Crystal & Symmetry & System & Functional & Result \\
\hline
Se2F & P1 & calculated at 300 K & r2SCAN+rVV10 & lattice heat conductivity 0.60 W/(m K); lattice contribution to thermal conductivity in the isotopically pure limit 0.60 W/(m K); lattice contribution to the thermal conductivity with 100 nm grains 0.55 W/(m K); lattice component of thermal diffusivity 0.35 mm²/s; ρc_v 1.73 MJ/(m³ K); heat-capacity-weighted anharmonic linewidth-to-frequency ratio in percent 5.3 \\
Y2SnSe4 & C2/m & calculated at 300 K & r2SCAN+rVV10 & κph ∥ a 0.89 W/(m K); lattice thermal conductivity along [010] 1.4 W/(m K); κL,c 0.96 W/(m K) \\